Simulation summary

We ran PET-OMAD-S (machine-learned potential) on PbHgAsBr in R3m and found that its minimum optical phonon frequency ω_min at the Γ point (imaginary modes negative) is 21.32 cm⁻¹.